[optB88-vdW] monoclinic NaAlSe2 (space group C2/m) (remark: doubtful: it includes the strain energy of another functional's geometry): formation enthalpy = -1.08 eV atom⁻¹
[DFT-r2SCAN] monoclinic Al4GaB5P8As2 (space group Cm): formation enthalpy = -0.25 eV atom⁻¹